Calculated properties

Zr4GeSi7 in P-1, No. 2 | r2SCAN meta-GGA | ΔHf -0.65 eV per atom